DFT results

[r2SCAN+SOC] Hg2Zn8SeS5Te4 (R3m) (remark: doubtful: it includes the strain energy of another functional's geometry): excess enthalpy over a mechanical mixture of R3m HgZn4Se3Te2 and R3m HgZn4S3Te2 = 2.485 meV atom⁻¹